Simulation summary

1. perovskite KNiF3: vdW-DF2 maximum local spin moment 1.586 μ_B; vs observed: ordered moment 1.9 μB (perovskite, for Ni, neutron diffraction)
2. MnPtSeS3 in Pm: SCAN+rVV10 (remark: not the ground state) maximum local spin moment 3.180 μ_B, alloy formation enthalpy from the P2/m parent compounds MnPtSe4 and MnPtS4 4.534 meV atom⁻¹